| formula | system | functional | remark | O 1s core-level binding energy (CLBE, from the surface's pre-adsorption vacuum level, aligned to one measured peak) [eV] | O 1s chemical shift referenced to the substrate's own O 1s line [eV] | final-state contribution to the O 1s core-level shift relative to the substrate peak [eV] |
|---|---|---|---|---|---|---|
| α-cristobalite SiO2(101) with 4.9 Si-CH3 per nm² | O atom (in O3; bonded to O, and to C of the surface) of reacted O3 (turned into CH3O3 (with CH3 from the slab, on Si)), coverage 0.61 per nm² | r²SCAN ΔSCF on r²SCAN+rVV10 geometries | its lab check passed, but had no case like this; other products may be lower; less sure, as electrons probably drifted into a level that the hole pulls down | 539.02 | 2.20 | -0.24 |